Computed values

When TaCrMo4C4 (P2/m, no. 10) is calculated with PBEsol, the electronic DOS in a window of about ±0.4 eV centered on the Fermi energy is 0.623 states/eV per atom, the spin polarization near the Fermi level is 13.59 %, the G_VRH is 123.9 GPa, the VRH Young's modulus is 325.9 GPa, the max. Γ phonon freq. (computed cell) is 743.5 cm⁻¹ and the largest local magnetic moment (spin contribution) is 1.126 μ_B.
We ran r2SCAN+SOC on TiW6 (R-3m) and found that its electronic DOS in a window of about ±0.4 eV centered on the Fermi energy is 0.458 states/eV per atom.
We ran HISS on Bi substituting for Hf in HfNi2Si2 (I4/mmm) (1 in 5) and found that its electronic DOS in a window of about ±0.4 eV centered on the Fermi energy is 0.281 states/eV per atom.
We ran LDA on a neutral Cu interstitial (Cu_{i}) in In5N2PAs2 (Cm, no. 8) (calculated in a cell of 30 atoms) and found that its electronic DOS in a window of about ±0.4 eV centered on the Fermi energy is 0.131 states/eV per atom.